Calculated properties

| compound | space group | system | theory | binding energy of one added C atom [eV] | volume that one added C atom takes up [Å³] | change of the cell's net moment with one C atom added [μB] |
|---|---|---|---|---|---|---|
| Ta4Mo2Ni16Ge7 | I4/mmm | interstitial carbon (C_i) | r²SCAN | 1.92 | -1.5 | 1.79 |